Ti(cyclo[CCHCHCHCH])Cp adsorbed on Si-terminated TiSi(210) (axes b < c < a) / rev-vdW-DF2 / q_ads (Bader) -0.60 e / Δφ on adsorption at 1.95 nm² per adsorbate -0.54 eV / top harmonic vibrational frequency of the adsorbed species 3146 1/cm